Task: estimate the DFT (PBEsol) result for CrB4 (Immm).
Answer: longest B bond length in the first coordination shell 1.845 Å

Task: estimate the DFT (PBE) result for monoclinic FeCoNi2B4 (Pm, no. 6) (-2.4% uniaxial strain along [100]).
Answer: longest B bond length in the first coordination shell 1.812 Å and average strain perpendicular to the loading direction 0.806 %

Task: estimate the DFT (PBE) result for monoclinic AlB2N3 (Cm, no. 8) (+2% uniaxial strain along [001]).
Answer: longest B bond length in the first coordination shell 1.493 Å and average strain perpendicular to the loading direction -0.742 %

Task: estimate the DFT (PBE) result for monoclinic CoFe3B4 (Pm, no. 6) (-2.4% biaxial strain in the (010) plane).
Answer: longest B bond length in the first coordination shell 1.831 Å and lattice strain perpendicular to the (010) planes 2.720 %

Task: estimate the DFT (PBEsol) result for Mg3B2O6 (Pnnm) (-1.5% biaxial strain in the (010) plane).
Answer: longest B bond length in the first coordination shell 1.394 Å and lattice strain perpendicular to the (010) planes 0.924 %

Task: estimate the rev-vdW-DF2 result for orthorhombic Al3B5N8 (Pmm2, no. 25) (at 2 GPa).
Answer: longest B bond length in the first coordination shell 1.604 Å and volumetric strain -4.757 %

Task: estimate the DFT (PBEsol) result for orthorhombic Al2B2N3Sb (Amm2, no. 38) (at 8 GPa).
Answer: longest B bond length in the first coordination shell 1.451 Å and volumetric strain -8.954 %

Q: What does DFT (PBEsol) give for Ni4B3 (Pnma)?
A: The longest B bond length in the first coordination shell is 2.378 Å.